DFT results

Task: estimate the r²SCAN result for a free-standing 0.46 nm diameter [100] nanowire of tantalum metal in Im$\bar{3}$m, no. 229 (periodic cell of 3 atoms, current parallel to the wire, at 300 K) (remark: not checked against measurements; magnetic here, unlike the bulk, perhaps spuriously; functionals differ widely on its moments; another spin state competes).
Answer: G$_{ball}$ (ΔE$_{F}$ = -0.2 eV) 2.56 G₀, G$_{ball}$ (ΔE$_{F}$ = -0.1 eV) 2.35 G₀, G$_{ball}$ (ΔE$_{F}$ = +0.1 eV) 1.67 G₀ and G$_{ball}$ (ΔE$_{F}$ = +0.2 eV) 1.51 G₀

Task: estimate the RPBE on rescaled r²SCAN geometries result for a free-standing 1.85 nm diameter [100] nanowire of IrAl intermetallic in Pm$\bar{3}$m, no. 221 (periodic Al$_{30}$Ir$_{30}$ cell of 60 atoms, current parallel to the wire, at 300 K) (remark: not checked against measurements; the k-mesh may miscount a channel).
Answer: conductance in the ballistic limit 22.0 G₀, ballistic conductance normalised to cross-sectional area 0.619 ×10¹⁵ S/m², conductance per unit cross section relative to bulk in the ballistic limit 1.79 and conductivity ratio σ/σ$_{bulk}$ assuming equal, constant relaxation times 1.48

Q: What does RPBE on rescaled r²SCAN geometries give for a free-standing 0.45 nm diameter [100] nanowire of copper in Fm$\bar{3}$m, no. 225 (periodic cell of 5 atoms, current parallel to the wire, at 300 K) (remark: not checked against measurements; very sensitive to the Fermi level)?
A: The conductance in the ballistic limit is 1.59 G₀, the ballistic conductance normalised to cross-sectional area is 0.733 ×10¹⁵ S/m², the conductance per unit cross section relative to bulk in the ballistic limit is 0.697 and the conductivity ratio σ/σ$_{bulk}$ assuming equal, constant relaxation times is 0.381.

Q: What does r²SCAN give for a free-standing 1.27 nm diameter [111] nanowire of nickel monoaluminide in Pm$\bar{3}$m, no. 221 (periodic Al$_{27}$Ni$_{27}$ cell of 54 atoms, current parallel to the wire, at 300 K) (remark: not checked against measurements)?
A: The G$_{ball}$ (ΔE$_{F}$ = -0.2 eV) is 11.5 G₀, the G$_{ball}$ (ΔE$_{F}$ = -0.1 eV) is 11.2 G₀, the G$_{ball}$ (ΔE$_{F}$ = +0.1 eV) is 15.2 G₀ and the G$_{ball}$ (ΔE$_{F}$ = +0.2 eV) is 14.9 G₀.

Task: estimate the r²SCAN result for a free-standing 0.99 nm diameter [111] nanowire of Nb in Im-3m (12 atoms per repeat, 300 K, current along the wire) (remark: not checked against measurements; the relaxation wasn't fully converged; magnetic here, unlike the bulk, perhaps spuriously; functionals differ widely on its moments).
Answer: conductance in the ballistic limit 9.73 G₀, ballistic conductance normalised to cross-sectional area 0.987 ×10¹⁵ S/m², conductance per unit cross section relative to bulk in the ballistic limit 0.534, conductivity ratio σ/σ$_{bulk}$ assuming equal, constant relaxation times 0.412 and majority-spin fraction of the ballistic conductance 43 %

Task: estimate the r²SCAN result for a free-standing 0.45 nm diameter [110] nanowire of iridium in Fm$\bar{3}$m, no. 225 (periodic cell of 3 atoms, current parallel to the wire, at 300 K) (remark: not checked against measurements; the relaxation wasn't fully converged; magnetic here, unlike the bulk, perhaps spuriously; functionals differ widely on its moments; very sensitive to the Fermi level; a lower magnetic state may have been missed).
Answer: conductance in the ballistic limit 2.44 G₀, ballistic conductance normalised to cross-sectional area 1.20 ×10¹⁵ S/m², conductance per unit cross section relative to bulk in the ballistic limit 0.599, conductivity ratio σ/σ$_{bulk}$ assuming equal, constant relaxation times 0.361 and majority-spin fraction of the ballistic conductance 45 %

Task: estimate the PBEsol on rescaled r²SCAN geometries result for a free-standing 0.84 nm diameter [100] nanowire of RhSi in P213 (20 atoms per repeat, as Rh10Si10, 300 K, current along the wire) (remark: not checked against measurements).
Answer: conductance in the ballistic limit 2.46 G₀, ballistic conductance normalised to cross-sectional area 0.349 ×10¹⁵ S/m², conductance per unit cross section relative to bulk in the ballistic limit 3.55 and conductivity ratio σ/σ$_{bulk}$ assuming equal, constant relaxation times 2.57

Task: estimate the r²SCAN result for a free-standing 1.21 nm diameter [110] nanowire of titanium mononitride in Fm$\bar{3}$m, no. 225 (periodic Ti$_{18}$N$_{18}$ cell of 36 atoms, current parallel to the wire, at 300 K) (remark: not checked against measurements; magnetic here, unlike the bulk, perhaps spuriously).
Answer: G$_{ball}$ (ΔE$_{F}$ = -0.2 eV) 4.44 G₀, G$_{ball}$ (ΔE$_{F}$ = -0.1 eV) 2.92 G₀, G$_{ball}$ (ΔE$_{F}$ = +0.1 eV) 4.12 G₀ and G$_{ball}$ (ΔE$_{F}$ = +0.2 eV) 5.86 G₀

Task: estimate the r²SCAN result for a free-standing 1.06 nm diameter [0001] nanowire of tungsten monocarbide in P$\bar{6}$m2, no. 187 (periodic W$_{12}$C$_{12}$ cell of 24 atoms, current parallel to the wire, at 300 K) (remark: not checked against measurements; magnetic here, unlike the bulk, perhaps spuriously; functionals differ widely on its moments).
Answer: conductance in the ballistic limit 8.07 G₀, ballistic conductance normalised to cross-sectional area 0.707 ×10¹⁵ S/m², conductance per unit cross section relative to bulk in the ballistic limit 3.19, conductivity ratio σ/σ$_{bulk}$ assuming equal, constant relaxation times 1.90 and max(G$_{up}$, G$_{down}$)/G$_{total}$ in the ballistic limit 51 %

Q: What does PBEsol + non-self-consistent spin-orbit coupling on rescaled r²SCAN geometries give for a free-standing 0.98 nm diameter [111] nanowire of elemental silver in Fm$\bar{3}$m, no. 225 (periodic cell of 31 atoms, current parallel to the wire, at 300 K) (remark: not checked against measurements)?
A: The conductance in the ballistic limit is 5.56 G₀, the ballistic conductance normalised to cross-sectional area is 0.586 ×10¹⁵ S/m², the conductance per unit cross section relative to bulk in the ballistic limit is 0.666 and the conductivity ratio σ/σ$_{bulk}$ assuming equal, constant relaxation times is 0.332.

Q: What does PBEsol + non-self-consistent spin-orbit coupling on rescaled r²SCAN geometries give for a free-standing 0.58 nm diameter [2-1-10] nanowire of MoP in P-6m2 (6 atoms per repeat, as Mo3P3, 300 K, current along the wire) (remark: not checked against measurements; functionals differ widely on its moments; its moments gain little, and may vanish with more k-points)?
A: The conductance in the ballistic limit is 3.89 G₀, the ballistic conductance normalised to cross-sectional area is 1.14 ×10¹⁵ S/m², the conductance per unit cross section relative to bulk in the ballistic limit is 1.82 and the conductivity ratio σ/σ$_{bulk}$ assuming equal, constant relaxation times is 1.40.

Task: estimate the r²SCAN result for a free-standing 0.99 nm diameter [111] nanowire of gold in Fm$\bar{3}$m, no. 225 (periodic cell of 31 atoms, current parallel to the wire, at 300 K) (remark: not checked against measurements).
Answer: conductance in the ballistic limit 7.85 G₀, ballistic conductance normalised to cross-sectional area 0.798 ×10¹⁵ S/m², conductance per unit cross section relative to bulk in the ballistic limit 0.945 and conductivity ratio σ/σ$_{bulk}$ assuming equal, constant relaxation times 0.570

Task: estimate the PBEsol on rescaled r²SCAN geometries result for a free-standing 0.6 nm diameter [100] nanowire of cobalt disilicide in Fm$\bar{3}$m, no. 225 (periodic Co$_{4}$Si$_{8}$ cell of 12 atoms, current parallel to the wire, at 300 K) (remark: not checked against measurements; partly reconstructed from the ideal cut).
Answer: G$_{ball}$ (ΔE$_{F}$ = -0.2 eV) 1.95 G₀, G$_{ball}$ (ΔE$_{F}$ = -0.1 eV) 1.75 G₀, G$_{ball}$ (ΔE$_{F}$ = +0.1 eV) 0.949 G₀ and G$_{ball}$ (ΔE$_{F}$ = +0.2 eV) 0.830 G₀

Q: What does RPBE on rescaled r²SCAN geometries give for a free-standing 0.96 nm diameter [111] nanowire of ruthenium monoaluminide in Pm$\bar{3}$m, no. 221 (periodic Al$_{14}$Ru$_{14}$ cell of 28 atoms, current parallel to the wire, at 300 K) (remark: not checked against measurements; functionals differ widely on its moments)?
A: The conductance in the ballistic limit is 5.25 G₀, the ballistic conductance normalised to cross-sectional area is 0.552 ×10¹⁵ S/m², the conductance per unit cross section relative to bulk in the ballistic limit is 0.409, the conductivity ratio σ/σ$_{bulk}$ assuming equal, constant relaxation times is 0.180 and the majority-spin fraction of the ballistic conductance is 46 %.

Task: estimate the r²SCAN on rescaled PBEsol geometries result for a free-standing 0.44 nm diameter [100] nanowire of platinum in Fm$\bar{3}$m, no. 225 (periodic cell of 4 atoms, current parallel to the wire, at 300 K) (remark: not checked against measurements).
Answer: G$_{ball}$ (ΔE$_{F}$ = -0.2 eV) 2.37 G₀, G$_{ball}$ (ΔE$_{F}$ = -0.1 eV) 3.71 G₀, G$_{ball}$ (ΔE$_{F}$ = +0.1 eV) 4.00 G₀ and G$_{ball}$ (ΔE$_{F}$ = +0.2 eV) 4.00 G₀

Q: What does PBEsol on rescaled r²SCAN geometries give for a free-standing 0.62 nm diameter [2-1-10] nanowire of ruthenium metal in P6$_{3}$/mmc, no. 194 (periodic cell of 6 atoms, current parallel to the wire, at 300 K) (remark: not checked against measurements; functionals differ widely on its moments)?
A: The G$_{ball}$ (ΔE$_{F}$ = -0.2 eV) is 6.88 G₀, the G$_{ball}$ (ΔE$_{F}$ = -0.1 eV) is 5.56 G₀, the G$_{ball}$ (ΔE$_{F}$ = +0.1 eV) is 4.64 G₀ and the G$_{ball}$ (ΔE$_{F}$ = +0.2 eV) is 4.40 G₀.